We ran r2SCAN on MgSiO3 post-perovskite (Cmcm) (+2.4% uniaxial strain along [100]) (remark: doubtful) and found that its harmonic average of the effective mass of holes over crystal directions is 1.567 m_e.